Calculations on an O vacancy plus Cl close to the interface between amorphous HfO2 and a MoS2 monolayer (1.1 Å into the a-HfO2 from interface 1) with HSE06+D3(BJ) (remark: one site in one model; the defect moves or rebonds away from this site; a lower structure may be missing; not checked against measurements) yield a binding energy (positive if bound) relative to a free Cl atom (Fermi level at the VBM of monolayer MoS2) of 1.26 eV, a binding energy (positive if bound) relative to a free Cl atom (Fermi level at mid-gap of monolayer MoS2) of 2.32 eV and a binding energy (positive if bound) relative to a free Cl atom (Fermi level at the CBM of monolayer MoS2) of 3.38 eV.